Computed values

Hf4Ge3C (Pm-3m, cubic)
functional: r2SCAN
density of states within about 0.4 eV of the Fermi level: 0.195 states/eV per atom

SnSi5C4Ge2 (P3m1)
functional: PBEsol
density of states within about 0.4 eV of the Fermi level: 0.182 states/eV per atom
shear modulus (Hill average): 35.55 GPa
Young's modulus (Hill average): 97.70 GPa
elastic constant C11: 198.4 GPa
elastic constant C12: 61.75 GPa
elastic constant C13: 97.45 GPa

V3Te4 (P6_3/m, hexagonal)
functional: r2SCAN
density of states within about 0.4 eV of the Fermi level: 0.624 states/eV per atom

BaSrBeAs2 (Cm)
functional: PBEsol
density of states within about 0.4 eV of the Fermi level: 0.137 states/eV per atom
highest zone-centre vibration of the computed cell: 517.2 cm⁻¹
energy of mixing from Sr2BeAs2 and Ba2BeAs2 in the Cmc21 structure: 9.028 meV/atom

PtRuNi2Si2 (P4mm, tetragonal)
functional: PBEsol
density of states within about 0.4 eV of the Fermi level: 0.735 states/eV per atom

NbAu (P4/mmm)
functional: mBEEF
density of states within about 0.4 eV of the Fermi level: 0.753 states/eV per atom

β-Nb2N (P-31m)
functional: PBEsol
density of states within about 0.4 eV of the Fermi level: 0.430 states/eV per atom

MgTi2O4 (Fd-3m), +2% uniaxial strain along [001]
functional: vdW-DF-C09
density of states within about 0.4 eV of the Fermi level: 0.595 states/eV per atom
energy relative to the unstrained cell: 1.621 meV/atom
uniaxial stress, positive in tension: 2.386 GPa

Ti3Mo2WB6 (C2, monoclinic)
functional: MS0
density of states within about 0.4 eV of the Fermi level: 0.215 states/eV per atom

Sr2Pt3Cu (R-3m, rhombohedral)
functional: r2SCAN
density of states within about 0.4 eV of the Fermi level: 0.428 states/eV per atom
highest zone-centre vibration of the computed cell: 194.9 cm⁻¹

TaVNbRu (Imma, orthorhombic)
functional: LDA
density of states within about 0.4 eV of the Fermi level: 0.676 states/eV per atom

FrRbSe3S (Cm, monoclinic)
functional: r2SCAN
remark: doubtful: it relaxed to a cell whose proportions differ from the given one's by over 8%
density of states within about 0.4 eV of the Fermi level: 0.527 states/eV per atom
highest zone-centre vibration of the computed cell: 411.0 cm⁻¹

FeRh2In (R-3m), +2% biaxial strain in the (0001) plane
functional: PBEsol
remark: not the ground state
density of states within about 0.4 eV of the Fermi level: 0.931 states/eV per atom
highest zone-centre vibration of the computed cell: 215.1 cm⁻¹
largest spin moment on one atom: 3.329 μB
energy relative to the unstrained cell: 11.98 meV/atom
mean in-plane stress, positive in tension: 6.405 GPa

WTe3Se8 (R-3m), at 3 GPa
functional: r2SCAN+SOC
density of states within about 0.4 eV of the Fermi level: 0.359 states/eV per atom

Ta3Ga2B2 (Immm, orthorhombic)
functional: vdW-DF-cx
density of states within about 0.4 eV of the Fermi level: 0.351 states/eV per atom

SnTaNbS4O2 (Cm)
functional: r2SCAN
density of states within about 0.4 eV of the Fermi level: 0.245 states/eV per atom

Zr8Pt2AgAu (I4/mmm), -0.8% biaxial strain in the (100) plane
functional: PBEsol
density of states within about 0.4 eV of the Fermi level: 0.652 states/eV per atom
energy relative to the unstrained cell: 1.383 meV/atom
mean in-plane stress, positive in tension: -1.407 GPa

Ti2Cr2CN (Imma, orthorhombic)
functional: r2SCAN+rVV10
density of states within about 0.4 eV of the Fermi level: 0.453 states/eV per atom
energy of mixing from TiCrN and TiCrC in the P4/nmm structure: -6.663 meV/atom

ScTi7 (P-6m2, hexagonal)
functional: r2SCAN-L
density of states within about 0.4 eV of the Fermi level: 1.147 states/eV per atom

Nb2MoPt (Immm)
functional: AM05
density of states within about 0.4 eV of the Fermi level: 1.073 states/eV per atom

Y3PSe2 (C2/m)
functional: AM05
density of states within about 0.4 eV of the Fermi level: 0.419 states/eV per atom

Y10PN (P2/m, monoclinic)
functional: r2SCAN+SOC
density of states within about 0.4 eV of the Fermi level: 1.183 states/eV per atom

Au3CoNi2O6 (C2/m, monoclinic)
functional: HISS
remark: not the ground state
density of states within about 0.4 eV of the Fermi level: 0.157 states/eV per atom
spin polarisation near the Fermi level: 48.16 %
largest spin moment on one atom: 1.725 μB

NbZr2Zn3 (P4/mmm, tetragonal)
functional: LDA
density of states within about 0.4 eV of the Fermi level: 0.738 states/eV per atom

AuInPd (F-43m, cubic)
functional: LDA
density of states within about 0.4 eV of the Fermi level: 0.460 states/eV per atom

MnVCo6Ga4 (C2/m, monoclinic)
functional: r2SCAN
remark: doubtful
density of states within about 0.4 eV of the Fermi level: 0.498 states/eV per atom
spin polarisation near the Fermi level: 13.31 %
largest spin moment on one atom: 3.332 μB

BaSrRu4Ge2AsP (Amm2)
functional: HSE06
density of states within about 0.4 eV of the Fermi level: 0.321 states/eV per atom
shear modulus (Hill average): 61.55 GPa
Young's modulus (Hill average): 145.5 GPa
highest zone-centre vibration of the computed cell: 399.8 cm⁻¹
energy of mixing from Sr2Ru4Ge2AsP and Ba2Ru4Ge2AsP in the Amm2 structure: 12.50 meV/atom
Poisson's ratio (Hill average): 0.182

ZrPtNiZn (Imm2, orthorhombic)
functional: r2SCAN+rVV10
density of states within about 0.4 eV of the Fermi level: 0.616 states/eV per atom

HfTi2C3 (P-3m1, trigonal), 15 GPa
functional: AM05
density of states within about 0.4 eV of the Fermi level: 0.125 states/eV per atom

ZrSc7Sb4 (I-42m)
functional: HSE06
density of states within about 0.4 eV of the Fermi level: 0.582 states/eV per atom

TiW5Al2C4 (P3m1, trigonal)
functional: HSE06
density of states within about 0.4 eV of the Fermi level: 0.485 states/eV per atom

NiPt2Se6 (R-3, rhombohedral)
functional: rVV10
density of states within about 0.4 eV of the Fermi level: 0.418 states/eV per atom
shear modulus (Hill average): 29.43 GPa
Young's modulus (Hill average): 75.69 GPa
highest zone-centre vibration of the computed cell: 235.7 cm⁻¹
energy of mixing from NiSe2 and PtSe2 in the P-3m1 structure: 10.89 meV/atom
Poisson's ratio (Hill average): 0.286